We ran MEAM (force field) on the (001) facet of V2Pd3 in Cmcm, #63 (film thickness 6.5 Å) and found that its surface energy γ is 1.98 J/m^2.
When the (010) facet of MgAg5Ga6 in C2/m, #12 (film thickness 13.2 Å) is calculated with HISS, the work function Φ is 4.38 eV.
We ran DFT (r2SCAN) on the point defect Al_Zn^{×} in Ca4ZnAl in P4/mmm, #123 (24-atom simulation cell, with respect to the elemental phases) (remark: doubtful) and found that its E_form is 0.11 eV.
We ran HISS on RuSeTe in P213, #198 and found that its computed smallest direct gap is 1.831 eV.
When the (100) surface of Cs2SnCl3Br in I4mm (11.0 Å film) is calculated with HISS+SOC, the computed band-gap energy is 3.40 eV.
We ran BLYP on AgCu8 in R-3, #148 and found that its electronic density of states near the Fermi level (within about 0.2 eV) is 0.286 states/eV per atom.
When HfTiNi2Cu2Ga2 in P-4m2 is calculated with rev-vdW-DF2, the electronic density of states near the Fermi level (within about 0.4 eV) is 0.450 states/eV per atom.
We ran hybrid DFT (HSE06) on a sheet of RhTeBr and found that its E_vac − E_VBM is 6.42 eV.
We ran DFT (r2SCAN) on ordered Hf0.75Zr0.25N in P-6m2, #187 and found that its electronic density of states near the Fermi level (within about 0.4 eV) is 0.233 states/eV per atom.
When the point defect Au_Ni (next to 8 Ni and 4 Pt) in PtPdNi2 in P4mm, #99 (1/16 substitution) is calculated with DFT (r2SCAN), the a is 2.709 Å, the length of lattice vector c is 7.187 Å, the average bond length at the dopant site (12 nearest neighbors) is 2.673 Å and the relative change in volume per atom is 1.832 %.
When the point defect Ag_Pt^{×} (next to 2 Ag, 2 Hf and 8 Pt) in HfPt6Ag in P4/mmm, #123 (32 atoms per supercell) is calculated with DFT (r2SCAN), the avg. 1NN radial relaxation around the defect (+ outward, − inward) is 0.010 Å and the maximum change in position of a host atom is 0.051 Å.
We ran DFT-PBEsol on CaIrZn2 in Cmcm, #63 and found that its formation enthalpy is -0.31 eV atom⁻¹.
We ran DFT-PBEsol on TiNb3Co4Si4 in Pm, #6 and found that its cell volume per atom is 14.7 Å³/atom.
When the (100) facet of ordered SrS0.8Se0.2 in C2/m, #12 (film thickness 18.4 Å) is calculated with DFT (LDA) (remark: doubtful: it includes the strain energy of another functional's geometry), the surface energy γ is 1.29 J/m^2.
When the point defect Si_B (site 5 of 5) in kurgantaite SrCaH2B5O10Cl (1/10 substitution) is calculated with v2-sregTM, the computed widest gap in the density of states around E_F is 3.155 eV and the computed E_LUMO − E_HOMO is 1.066 eV.
We ran DFT-PBEsol on a (100) film of dinickel silicide (thickness ≈ 8 Å) and found that its electronic density of states near the Fermi level (within about 0.2 eV) is 0.387 states/eV per atom.
When the point defect H_i^{×} in ordered CdS0.5Se0.5 in R3m, #160 (48-atom simulation cell, with respect to the elemental phases) is calculated with DFT-PBEsol, the E_form is 1.51 eV.
We ran hybrid DFT (HSE06) on the point defect H_i^{×} in Ti5Ru4Al in P4/mmm, #123 (40-atom simulation cell, with respect to the elemental phases) (remark: doubtful: it includes the strain energy of another functional's geometry) and found that its E_form is 0.23 eV.
We ran DFT (r2SCAN) on the point defect Mg_i^{×} in MgZn3W4O16 in P2, #3 (24-atom simulation cell, with respect to the elemental phases) (remark: doubtful) and found that its E_form is 0.07 eV.
When Y3Au2Ag3 in P31m, #157 is calculated with DFT (r2SCAN), the a is 7.469 Å and the length of lattice vector c is 3.749 Å.
When In3GaN2As2 in Cm, #8 is calculated with DFT (r2SCAN), the a is 12.38 Å, the unit cell dimension b is 3.850 Å, the length of lattice vector c is 6.743 Å, the mass per unit volume is 6.195 g/cc, the mean NN distance is 2.199 Å and the conventional unit-cell parameter β is 99.13 degrees.
We ran MACE-MPA-0 (machine-learned potential) on the point defect V_Se^{×} (site 1 of 2) in Pt2S2SeTe in Cm, #8 (36-atom simulation cell, with respect to the elemental phases) (remark: doubtful: it includes the strain energy of another functional's geometry) and found that its E_form is 1.43 eV.
We ran MACE-MPA-0 (machine-learned potential) on Sc4RuCo in I422 and found that its cell volume per atom is 18.9 Å³/atom.
When the point defect In_Cd in CdHg2SeTe2 in C2, #5 (1/4 substitution) is calculated with OFR2 (remark: doubtful: it includes the strain energy of another functional's geometry), the ΔE_sub is 0.44 eV.
We ran DFT (r2SCAN) on the point defect Sn_Al (site 1 of 2) in calcium monoaluminate in P21/m, #11 (1/8 substitution) and found that its total spin magnetic moment of the cell is 1 μB and its maximum spin magnetic moment on a single atom is 0.172 μB.
When BaPtGe3 in I4mm, #107 is calculated with SCAN+rVV10, the electronic density of states near the Fermi level (within about 0.4 eV) is 0.327 states/eV per atom.
When the (110) surface of BaAu2InSn in P4/nmm (4.9 Å film) is calculated with hybrid DFT (HSE06) (remark: doubtful: it includes the strain energy of another functional's geometry), the surface energy γ is 0.59 J/m^2.
We ran r²SCAN+SOC on the point defect Cl_P in TaCo2P2 in P-3m1, #164 (1/12 substitution) (remark: doubtful: it includes the strain energy of another functional's geometry) and found that its ΔE_sub is 3.44 eV.
When Rb substituting for K in K2HfTaO6 in Fm-3m (1 in 8) is calculated with r²SCAN+D3(BJ)-ATM, the ΔE_sub is 0.35 eV.
We ran EAM (force field) on the (001) facet of TiPd2 in I4/mmm, #139 (film thickness 4.3 Å) and found that its surface energy γ is 1.61 J/m^2.
We ran rVV10 on the point defect F_S in 1T-titanium disulphide in P-3m1, #164 (1/18 substitution) and found that its ΔE_sub is -2.55 eV.
When the point defect Li_Au (site 1 of 4) in Au4CuInSn6 in R3, #146 (1/8 substitution) is calculated with DFT (r2SCAN), the ΔE_sub is -0.19 eV.